DFT results

With VASP (PBEsol with hybrid band edges), we obtain for a 4H-SiC crystal grown in hydrogen (10^−1 bar, 2175 °C, anion share 1) with Al incorporated at 10^18.9 cm⁻³ (remark: hydrogen from H2 or its compound with the anion, whichever gives it the lower chemical potential) a log10 of the hole concentration in cm⁻³ of 16.55, a log10 of the compensating charge density in cm⁻³ of 15.41 and a dopant supersaturation of -1.16 eV.